rutile SnO2 (space group P42/mnm), interstitial Cu, charge +2, 1 unpaired electron by r²SCAN => on-site force constant of Cu along the softest direction 4.9 eV/Å², middle eigenvalue of the on-site force-constant matrix of Cu 11.6 eV/Å², on-site force constant of Cu along the stiffest direction 36.0 eV/Å²
CH$_3$C/RuAl(110), Al/Ru-terminated surface, supercell area of 1.01 nm² by RPBE//rev-vdW-DF2 (remark: not checked against measurements) => ΔE$_f$ per adsorbate at 1.0 nm^-2 vs. CH$_4$(g) and H$_2$(g), mean 1.61 eV, ΔE$_f$ per adsorbate at 2.0 nm^-2 vs. CH$_4$(g) and H$_2$(g), mean 1.61 eV, ΔE$_f$ per adsorbate at 3.9 nm^-2 vs. CH$_4$(g) and H$_2$(g), mean 1.71 eV, ΔE$_f$ per adsorbate at 5.9 nm^-2 vs. CH$_4$(g) and H$_2$(g), mean 1.93 eV, ΔE$_f$ per adsorbate at 6.9 nm^-2 vs. CH$_4$(g) and H$_2$(g), mean 2.03 eV, ΔE$_f$ per adsorbate at 7.9 nm^-2 vs. CH$_4$(g) and H$_2$(g), mean 2.11 eV
GaMe3 adsorbed on fluorinated rutile GeO2(110), with 5.6 terminal F and 5.6 bridging F per nm², 0.93 intact molecules per nm² by RPBE-D3//r2SCAN+rVV10 (remark: not checked against measurements; the gap nearly closes, so it's sensitive to the cell and method; depends on the slab's thickness) => adsorption energy (negative if bound) -0.57 eV
c-Si, iron–gallium defect pair (Fe$_\text{i}$–Ga$_\text{Si}$), net magnetization 4 μB (q = +1), 3 μB (q = 0) by HSE06 => configuration coordinate displacement ΔQ for the +1/0 transition 1.33 amu^½ Å, largest atomic displacement between the +1 and 0 charge states 0.14 Å
WO$_2$Cl$_2$(gas) + 2 NH$_3$(gas) → W(solid) + N$_2$(gas) + 2 HCl(gas) + 2 H$_2$O(gas) by rev-vdW-DF2 (remark: this method missed its lab check, putting depositions too far uphill) => reaction energy (electronic) 2.47 eV, reaction Gibbs energy at 200 °C with all gaseous species at partial pressures of 1 bar 0.99 eV, reaction Gibbs energy at 300 °C with all gaseous species at partial pressures of 1 bar 0.73 eV, reaction Gibbs energy at 400 °C with all gaseous species at partial pressures of 1 bar 0.47 eV
beta-Ga$_2$O$_3$ (space group C2/m, #12), tin–lithium defect pair (SnGa–LiGa), charge 0, spin 1/2, on the Ga site with 6 O at a mean 2.00 Å and the Ga site with 6 O at a mean 2.00 Å, about C1 symmetry, nucleus: Ga with 4 O at 1.80 to 1.88 Å, 3.31 Å from the atom with the most spin by r2SCAN on HSE06 geometries => ⁶⁹Ga nuclear quadrupole coupling eQV_zz/h 19.2 MHz, spin-up minus spin-down electron count in the atom's Voronoi cell -0.002 electrons
ZrSiO$_4$ with an amorphous structure, one H2O molecule, at one cell's bottleneck, in a ring of 4 Zr, 3 Si and 7 O atoms, centred 1.6 Å from the nearest atom of the undisturbed glass, closest contact H to O 1.71 Å by transition-state theory on r2SCAN+rVV10 (remark: not checked against measurements; a learned potential made the glass; for the intact gas, which may also react with the glass; uncertain by an order of magnitude or more; a real film may be far more permeable) => log10(P in mol/m/s/Pa) for the given cell, dilute-gas regime, 200 °C -21.9, log10(P in mol/m/s/Pa) for the given cell, dilute-gas regime, 400 °C -20.1, log10(P in mol/m/s/Pa) for the given cell, dilute-gas regime, 900 °C -18.1
amorphous HfO2 with 6.7 OH per nm², C atom (in C4H12HfN2; bonded to 3 H and N; one of 4 alike) of the adsorbed product of the step O-H* + O-Hf(NMe2)3* → (O)2Hf(NMe2)2* + HNMe2 (earlier: Hf(NMe2)4 binds at O-H and loses NMe2 as HNMe2), coverage 0.84 per nm² by r2SCAN ΔSCF on r2SCAN+rVV10 geometries (remark: not checked against measurements; one small patch, and a learned potential made the glass; the product may have lower forms) => core-level C 1s binding-energy shift relative to C bonded to 3 H and N in gaseous Hf(NMe2)4, a mean over 8 such atoms -1.30 eV, ΔE$_{IS}$(C 1s) relative to C bonded to 3 H and N in gaseous Hf(NMe2)4, averaged over 8 such atoms -0.20 eV, final-state effect on the carbon 1s binding-energy shift relative to carbon bonded to 3 H and N in gas-phase Hf(NMe2)4, averaged over 8 such sites -1.10 eV
amorphous 2:3:1 indium-gallium-zinc oxide, Zn atom (bonded to 4 O; 3.48 Å from the defect) at an O vacancy holding one H (charge +1; as H on metal; the missing O was bonded to 2 Ga and 1 Zn; nearest metals Ga at 1.7 Å, Ga at 1.7 Å, Zn at 2.6 Å, Ga at 3.5 Å and Zn at 3.5 Å) by HSE06 on r2SCAN geometries (remark: such values missed their lab check; a learned potential made the glass; includes a lasting rearrangement of the glass) => C_Q(⁶⁷Zn) 12.3 MHz
product complex of the gas-phase protolysis Ru(CH2CHCH2)2(cod) + HI → Ru(CH2CHCH2)(cod)I + CH3CHCH2, singlet; cod: 1,5-cyclooctadiene by ωB97X-D3(BJ) => entropy change from the isolated reactants at 298 K and 1 bar -130.3 J/(mol K), sum of Hirshfeld atomic charges Σq over the fragment from reactant 1 0.24 e
bare (111) face of Cu$_2$O, Ru atom (bonded to 10 C) of intact adsorbed Ru(EtCp)2, surface concentration Γ = 0.81 nm⁻² by r2SCAN ΔSCF on r2SCAN+rVV10 geometries (remark: its lab check passed, but had no case like this; another termination may be more stable; the surface is metastable, as it has a lower form; its calibration, in a metal, may not carry over; less sure, as electrons probably drifted into a level that the hole pulls down; less sure for a transition metal in a compound) => BE(Ru 3d5/2) relative to E$_{vac}$ of the surface prior to adsorption (single-line experimental calibration) 285.60 eV
Al(C2H5)3 adsorbed on Al-terminated Al3Ti(110) precovered with 2.9 CH3CH(CH3)O per nm², 1.4 nm² cell by RPBE//rev-vdW-DF2 (remark: the same calculation in rev-vdW-DF2 missed its lab check on clean surfaces; an adsorbed state may be short-lived) => adsorption energy E$_{ads}$ (negative = bound) 0.92 eV
adsorbate-free hexagonal La$_2$O$_3$(0001), B atom (in B2H6; bonded to 4 H, and to La of the surface) of reacted B2H6 (rearranged), surface concentration Γ = 0.83 nm⁻² by r2SCAN+rVV10 (remark: other products may be lower) => shortest B–H bond length 1.20 Å, distance from B to its farthest bonded H neighbor 1.30 Å, adsorbate–surface B–La bond length 3.10 Å, height h above the top non-H atom of the adsorbate-free slab 2.3 Å
near-interfacial H_i defect in a heterostructure of a-Al$_2$O$_3$ on bixbyite In$_2$O$_3$(001), 0.6 Å from interface 2 in a-Al$_2$O$_3$, bonded to 1 O for q = +1 and to 2 Al for q = -1 by HSE06 (remark: one site in one model; one charge is only metastable; its depth differs with its charge; this method missed its lab check; includes rebonding) => configuration coordinate displacement ΔQ for the +1/-1 transition 9.3 amu^½ Å
hexagonal GaN, vacancy–zinc defect pair (VGa–ZnGa), charge -1, spin 3/2, about C1 symmetry, nucleus: Zn with 4 N at 1.97 to 2.04 Å, part of the defect, 1.97 Å from the atom with the most spin by r2SCAN on HSE06 geometries (remark: the isotropic part lacks core polarization) => ⁶⁷Zn isotropic hyperfine interaction A$_{iso}$ -7.56 MHz, ⁶⁷Zn dipolar hyperfine coupling T (A∥ = a$_{iso}$ + 2T) -0.90 MHz
CoSi$_2$ (space group Fm$\bar{3}$m, #225), brittle cleavage along a (111) sheet of Al solutes occupying Co lattice sites, CaF2-type structure, Al areal density 2.05 nm⁻² or 1 per 4 in-plane primitive cells, neutral supercell, cut between layers spaced 1.53 Å, Si outermost on both faces by r2SCAN+rVV10 on r2SCAN geometries (remark: not checked against measurements) => change in relaxed work of separation per Al atom (bulk-to-surface segregation energy, negative if embrittling) -1.27 eV, relative change in relaxed cleavage energy compared with the pristine crystal -10.9 %, relaxed work of separation W$_{sep}$ (both surfaces combined) 3.42 J m⁻²
clean Ir(111) surface, Ti atom (bonded to 4 O, and to Ir of the surface) of intact adsorbed Ti(OMe)4, surface concentration Γ = 0.98 nm⁻² by r2SCAN+rVV10 => shortest Ti–O bond length 1.80 Å, distance from Ti to its farthest bonded O neighbor 2.03 Å, adsorbate–surface Ti–Ir bond length 2.43 Å, height h above the top non-H atom of the adsorbate-free slab 2.2 Å
α-cristobalite SiO2(101) with 4.9 single silanols per nm², band of the symmetric C-H stretch of CH3 bonded to N (2 modes per cell) at the reacting site before the step O-Hf(C5H5)(NMe2)(OH)* + H2O → O-Hf(C5H5)(OH)2* + HNMe2 (earlier: HfCp(NMe2)3 binds at O-H and loses NMe2 as HNMe2, then H2O replaces the grafted group's NMe2 with OH, releasing HNMe2), 1.6 nm² cell by PBEsol => mean bond length ⟨r⟩ of the stretching bonds 1.111 Å
amorphous oxide of In and Zn in the atomic ratio 1:3, O atom (bonded to 1 In and 2 Zn; 3.61 Å from the defect) at interstitial H (charge -1; as H on metal; nearest metals In at 1.8 Å, Zn at 2.5 Å, Zn at 2.6 Å, Zn at 2.7 Å and Zn at 3.2 Å) by LAK on r2SCAN geometries (remark: such values missed their lab check; a learned potential made the glass; usually not the lowest form at this charge) => nuclear quadrupole coupling constant C_Q of ¹⁷O 4.12 MHz
amorphous 1:1:2 indium-gallium-zinc oxide, Zn atom (bonded to 4 O at 1.92 to 2.10 Å), undefected host, quenched structure no. 7 by r2SCAN with semicore states (remark: such values missed their lab check; a learned potential made the glass) => C_Q(⁶⁷Zn) 19.1 MHz
the gas-phase abstraction SiH(CH3)3 + Cl → Si(CH3)3 + HCl by ωB97M-V//ωB97X-D3(BJ) => Eckart-barrier tunneling enhancement factor at the highest saddle point at 100 °C 1, Eckart-barrier tunneling enhancement factor at the highest saddle point at 200 °C 1, Eckart-barrier tunneling enhancement factor at the highest saddle point at 300 °C 1, Eckart-barrier tunneling enhancement factor at the highest saddle point at 400 °C 1
indium-doped zinc blende ZnO, 12.5% of cation sites, with vacancy compensation on 6.25% of cation sites, 0 GPa, Zn$_{39}$In$_6$O$_{48}$ quasirandom supercell, single configuration by r2SCAN+rVV10 (remark: not checked against measurements) => ΔE vs. wurtzite (B4) 24.1 meV per formula unit
acid hydrolysis of the Zr–O bond in the ZrO$_2$ cluster model Zr(OH)$_3$-OZr(OH)$_3$ by aqueous H$_3$O⁺, no further explicit solvent waters, etchant at 1 M, hydrolysis pathway by LC-ωPBE-D3(BJ)/SMD//B3LYP-D4 (remark: this method missed its lab check; includes the metal's uptake of water; the metal may hold too few waters; with so few waters the separated reactants lie too high, so the etchant seems too reactive; forms with a further bridge, which can be much lower, were left out) => ΔG(separated reactants → reactant complex) at 25 °C -91.9 kJ/mol, ΔG$_{TS}$ relative to the free reactants for Zr–O bond scission at 25 °C -34.2 kJ/mol, Gibbs free energy change from the separated reactants to the product complex at 25 °C -36.3 kJ/mol
Cl-atom loss on electron ionization of gaseous SnCl$_4$(OH$_2$) (products: SnCl$_3$(OH$_2$)⁺ + Cl + 2 e⁻) by CCSD(T)//ωB97X-D3(BJ) (remark: not checked against measurements) => 0 K thermochemical threshold energy 10.80 eV
SiH$_3$N(CH$_3$)$_2$ on Si-terminated C54 TiSi$_2$(111) with 5.9 preadsorbed I atoms per nm², supercell area of 1.36 nm² by r2SCAN+rVV10//rev-vdW-DF2 (remark: the same calculation in rev-vdW-DF2 missed its lab check on clean surfaces; an adsorbed state may be short-lived; the layer has a lower arrangement that the search missed; it binds differently on the clean surface) => shift in adsorption energy vs. the clean surface (positive if weaker) 0.65 eV
sinoite (Si$_2$N$_2$O), manganese substitutional on silicon (MnSi), charge 0, spin 3/2, about C1 symmetry, nucleus: O with 1 Si at 1.62 Å and 1 Mn at 1.77 Å, 1.77 Å from the atom with the most spin by HSE06 => ¹⁷O A$_{iso}$ -6.37 MHz, ¹⁷O anisotropic hfi parameter (A∥ − a)/2 -4.57 MHz, ¹⁷O quadrupolar coupling constant C$_Q$ -3.67 MHz, quadrupole asymmetry parameter 0.30, spin-up minus spin-down electron count in the atom's Voronoi cell 0.084 electrons, s-orbital spin population in the atom's PAW sphere 0.002 electrons
2H-AlN, zinc–silicon defect pair (ZnAl–SiAl), charge +1, spin 1/2, about C1 symmetry, nucleus: N with 3 Al at 1.85 to 1.89 Å and 1 Zn at 1.95 Å, 3.28 Å from the atom with the most spin by HSE06 => principal component of A(¹⁴N) with the smallest absolute value -0.78 MHz, intermediate-magnitude principal value of the ¹⁴N hyperfine tensor -0.84 MHz, ¹⁴N hyperfine A-tensor eigenvalue with the largest absolute value 10.5 MHz, core-polarization contribution to the ¹⁴N isotropic hyperfine coupling constant -3.66 MHz
clean ($\bar{1}$11) face of ZrO$_2$ in the monoclinic phase, O atom (bonded to H and O, and to Zr of the surface; donating an H bond to O) of intact adsorbed H2O2, surface concentration Γ = 0.75 nm⁻² by PBEsol ΔSCF on r2SCAN+rVV10 geometries (remark: not checked against measurements; at best metastable, as a reacted form is lower; less sure, as electrons probably drifted into a level that the hole pulls down) => O 1s binding energy shift relative to the O atom bonded to H and O in gas-phase H$_2$O$_2$ -2.42 eV
the reaction Cu(hfac)(cod)(g) + Zn(C2H5)2(g) → Cu(s) + Zn(C2H5)(hfac)(g) + cod(g) + 1/2 C2H4(g) + 1/2 C2H6(g), cod: 1,5-cyclooctadiene, hfac: hexafluoroacetylacetonate by rev-vdW-DF2 (remark: this method missed its lab check, putting depositions too far uphill) => reaction energy (electronic) -0.71 eV, reaction Gibbs energy at 200 °C with all gaseous species at partial pressures of 1 bar -1.49 eV, reaction Gibbs energy at 300 °C with all gaseous species at partial pressures of 1 bar -1.65 eV, reaction Gibbs energy at 400 °C with all gaseous species at partial pressures of 1 bar -1.81 eV
an O vacancy near the interface of Al2O3 on As-terminated GaAs(001), 2.2 Å into the amorphous Al2O3 from interface 1, the upper As-terminated (001) face of GaAs against Al2O3, total charge +1, reaction: H in the O vacancy → the vacancy + H on a nearby anion by r2SCAN + transition-state theory with a kT/h prefactor (remark: one path at one site in one model; more than one step, with one saddle converged; not checked against measurements) => log10 of the ZPE-corrected forward rate constant in s⁻¹ at 125 °C -11.6, log10 of the ZPE-corrected forward rate constant in s⁻¹ at 400 °C -1.3, log10(k$_{reverse}$ [s⁻¹]) at 125 °C, incl. ZPE 10.5, log10(k$_{reverse}$ [s⁻¹]) at 400 °C, incl. ZPE 11.7
polar orthorhombic (Pca21) Hf0.5Zr0.5O2, (101) film at +1% biaxial strain, one quasi-random Hf16Zr16O64 cell, uniform polarization reversal through the tetragonal structure by PBEsol (remark: not checked against measurements) => energy barrier to polarisation reversal, ΔE$_b$ 53.3 meV per formula unit, P$_{sp}$ (half the switching charge along c) 52.0 μC/cm²
atomic I adsorbed on Rh(111) precovered with 9.9 F per nm², 1.01 nm² cell by rev-vdW-DF2 => closest I(ads)–Rh(surf) contact 2.63 Å